DFT results

Formula, Case, Method, Phosphorus 3p content of the orbital containing the added electron in the relaxed negative ion [%], Fluorine 2p content of the orbital containing the added electron in the relaxed negative ion [%], Phosphorus 3s content of the orbital containing the added electron in the relaxed negative ion [%], Ruthenium 4d content of the orbital containing the added electron in the relaxed negative ion [%], Portion of the geometry-optimised anion's extra-electron orbital falling outside the shells occupied in the free atoms [%], rms radius of the anion orbital holding the extra electron after geometry relaxation [angstrom]
gaseous RuH2(PF3)4, name: dihydridotetrakis(trifluorophosphine)ruthenium, ωB97M-V//ωB97X-D3(BJ), 53, 23, 11, 8, 5, 1.9